{"compound": "ZnAl₂P₂S", "space_group": "P3m1, #156", "method": "HSE06 hybrid DFT", "remark": "or more", "HSE06 hole effective mass along the heaviest direction [m0]": 50}
{"compound": "Mg3In2AlP3Se2S", "space_group": "Pmn21", "method": "HSE06 hybrid DFT", "remark": "or more", "HSE06 hole effective mass along the heaviest direction [m0]": 50}
{"compound": "Be2Ga5P5Se2", "space_group": "Pmn21", "method": "HSE06 hybrid DFT", "remark": "or more", "HSE06 hole effective mass along the heaviest direction [m0]": 50}
{"compound": "MgPH", "space_group": "P21/m", "method": "HSE06 hybrid DFT", "remark": "or more", "HSE06 hole effective mass along the heaviest direction [m0]": 50}
{"compound": "BaAgTeF", "space_group": "P4/nmm", "method": "HSE06 hybrid DFT", "remark": "or more", "HSE06 hole effective mass along the heaviest direction [m0]": 50}
{"compound": "ZnGa2P2S", "space_group": "Pmn21", "system": "carriers: holes", "method": "HSE06 hybrid DFT", "remark": "or more", "HSE06 hole effective mass along the heaviest direction [m0]": 50}
{"compound": "Ca₂₆ThC₂₇Se₉", "space_group": "P6̄m2, #187", "system": "carriers: holes", "method": "HSE06 hybrid DFT", "remark": "or more", "HSE06 hole effective mass along the heaviest direction [m0]": 50}
{"compound": "LaAlN₂", "space_group": "P4/nmm, #129", "method": "HSE06 hybrid DFT", "remark": "or more", "HSE06 hole effective mass along the heaviest direction [m0]": 50}
{"compound": "CdZn₄Te₅", "space_group": "P3m1, #156", "method": "HSE06 hybrid DFT", "remark": "or more", "HSE06 hole effective mass along the heaviest direction [m0]": 50}